Simulation summary

formula & space group & functional & result \\
\hline
Al$_{3}$C$_{3}$Mo$_{2}$V$_{4}$ & C2/c, no. 15 & r2SCAN meta-GGA & reflectance (λ = 450 nm) 50 %; reflectance (λ = 550 nm) 42 %; reflectance (λ = 633 nm) 44 %; reflectance (λ = 650 nm) 46 % \\
Al$_{2}$BaTe$_{4}$ & I422, no. 97 & r2SCAN+rVV10 shifted to the HSE06 gap & refractive index at 589 nm (E ⊥ c) 2.66; refractive index along the c axis at 589 nm 2.87 \\
Ca$_{3}$Ge$_{4}$Ni$_{2}$ & C2/m, no. 12 & r2SCAN meta-GGA & elastic stiffness C11 98.6 GPa; elastic stiffness C12 50.2 GPa; elastic stiffness C13 42.1 GPa; elastic stiffness C22 152 GPa; elastic stiffness C23 30.5 GPa; elastic stiffness C33 127 GPa \\
AsCl$_{6}$CoCs & C2, no. 5 & HSE06 hybrid DFT & max. abs. magnetic moment per Co atom (within atomic spheres) 2.69 μ_B \\